compound	space group	case	theory	remark	result
yttrium gallium tin germanide Y2GaSnGe	P2_1/m, no. 11	neutral missing Y atom, periodic cell with 30 atoms	HSE06	-	average DOS within approximately ±0.4 eV of the Fermi level 0.446 states/eV per atom
HfZr4Se7Te3	P3m1, no. 156	-	SCAN+rVV10	doubtful: the average over energy may be far from the value at the Fermi level itself, and can even change the other way	average DOS within approximately ±0.4 eV of the Fermi level 0.210 states/eV per atom
intermetallic HfCo4Zn8	C2/m, no. 12	neutral Co-on-Zn antisite defect (12-fold site), periodic cell with 26 atoms	HSE06	-	average DOS within approximately ±0.4 eV of the Fermi level 0.292 states/eV per atom; spin polarization P close to the Fermi level 6.39 %; M_tot per cell 15.57 μB; max. atomic spin moment ms 2.064 μB
intermetallic Ta7Mo5	Cmmm, no. 65	Hf at the Ta position (next to 8 Ta), substituted fraction x = 1/14	HISS	-	average DOS within approximately ±0.4 eV of the Fermi level 0.682 states/eV per atom
nickel aluminum oxide NiAl2O4	I4_1/amd, no. 141	Pb at the Al position, substituted fraction x = 1/8	r²SCAN	-	average DOS within approximately ±0.4 eV of the Fermi level 0.160 states/eV per atom; spin polarization P close to the Fermi level -54.79 %; M_tot per cell 8.1 μB; max. atomic spin moment ms 1.656 μB
CeRu2CP	Cmcm	-	r²SCAN	-	average DOS within approximately ±0.4 eV of the Fermi level 1.317 states/eV per atom
intermetallic W5MoAlNi	Pmm2, no. 25	-	HSE06	-	average DOS within approximately ±0.4 eV of the Fermi level 0.454 states/eV per atom; GH 151.8 GPa; Hill-averaged Young's modulus 386.9 GPa; highest Gamma-point phonon wavenumber of the calculated cell 358.6 1/cm; enthalpy of mixing ΔH_mix from the P-4m2 end members W5MoAl2 and W5MoNi2 -6.968 meV/atom; polycrystalline Poisson's ratio ν (Hill average) 0.274
hafnium titanium nitride HfTi5N4	P-1, no. 2	neutral missing Ti atom (site 2 of 3), periodic cell with 30 atoms	PBEsol	-	average DOS within approximately ±0.4 eV of the Fermi level 0.553 states/eV per atom